Task: estimate the hybrid DFT (HSE06) result for Pd₅Ti₂Zr (space group Imm2) (remark: doubtful: it includes the strain energy of another functional's geometry).
Answer: excess enthalpy over a mechanical mixture of P4/mmm Ti₃Pd₅ and P4/mmm Zr₃Pd₅ 12.78 meV per atom